At the DFT-PBEsol level, ordered Mg0.5Zn0.5Se0.75Te0.25 (Pm, no. 6) shows a polycrystalline transverse sound velocity of 2.031 km/s and a θD from elastic constants of 230.2 K.
At the PET-OMat-S (machine-learned potential) level, ordered LiAl0.5Ga0.5I4 (C2, no. 5) shows a polycrystalline transverse sound velocity of 0.837 km/s and a θD from elastic constants of 77.74 K.
According to PET-MAD-S 1.6 (machine-learned potential), ordered ZnSi0.75Ge0.25N2 (P1, no. 1) has a polycrystalline transverse sound velocity of 4.729 km/s and a θD from elastic constants of 713.2 K.
At the DFT-PBEsol level, BaCdH2O2At2 (Cm) shows a polycrystalline transverse sound velocity of 1.057 km/s and a θD from elastic constants of 122.0 K.
According to PET-OMAD-S (machine-learned potential), ordered Sn0.6Si0.1Ge0.3 (R3m, no. 160) has a polycrystalline transverse sound velocity of 2.004 km/s and a θD from elastic constants of 216.0 K.
At the Stillinger-Weber (force field) level, ordered Cd0.25Hg0.5Zn0.25Te (Amm2, no. 38) shows a polycrystalline transverse sound velocity of 1.577 km/s and a θD from elastic constants of 165.2 K.
At the hybrid DFT (HSE06) level, Cu1 Mo3 (P2/m, no. 10) shows a polycrystalline transverse sound velocity of 2.916 km/s and a θD from elastic constants of 398.3 K.
At the MACE-MPA-0 (machine-learned potential) level, Cr2 Mo1 Si1 (Ama2, no. 40) shows a polycrystalline transverse sound velocity of 3.974 km/s and a θD from elastic constants of 567.2 K.
At the DFT-PBEsol level, Cd3 Hg1 Se6 Zn2 (Cm, no. 8) shows a polycrystalline transverse sound velocity of 1.723 km/s and a θD from elastic constants of 194.1 K.
At the DFT-PBEsol level, La1 Mg2 O2 Sc3 Zr2 (Fmmm, no. 69) shows a polycrystalline transverse sound velocity of 3.413 km/s and a θD from elastic constants of 425.4 K.
According to PET-OMAD-S (machine-learned potential), Cs3K3Br2ClI3 (Cm) has a polycrystalline transverse sound velocity of 1.263 km/s and a θD from elastic constants of 119.4 K.
At the DFT-PBEsol level, Cd1 Cu2 S1 Sn1 Te3 (Cm, no. 8) shows a polycrystalline transverse sound velocity of 1.868 km/s and a θD from elastic constants of 208.0 K.
According to DFT-PBEsol, Mg3 S2 Se4 Zn3 (Cm, no. 8) has a polycrystalline transverse sound velocity of 2.313 km/s and a θD from elastic constants of 271.7 K.
At the DFT-PBEsol level, As1 Na2 O4 Y1 (P2/m, no. 10) shows a polycrystalline transverse sound velocity of 3.557 km/s and a θD from elastic constants of 501.8 K.
At the hybrid DFT (HSE06) level, N1 Sc1 Ti2 (Cmmm, no. 65) shows a polycrystalline transverse sound velocity of 4.242 km/s and a θD from elastic constants of 568.4 K.
At the DFT-PBEsol level, SrFeIrSe6 (P312) shows a polycrystalline transverse sound velocity of 1.667 km/s and a θD from elastic constants of 198.0 K.